DFT results

BEEF-vdW on rescaled rev-vdW-DF2 geometries run on subsurface O_i in Ru(0001), 1.7 × 10¹⁴ O atoms/cm², most stable position down to a depth of 2.15 Å (remark: the same calculation in rev-vdW-DF2 missed its lab check on pure metals) finished: E_abs(O) relative to gas-phase H2O minus H2 (negative = energetically favorable) = 3.08 eV, ΔE relative to on-surface O = 3.53 eV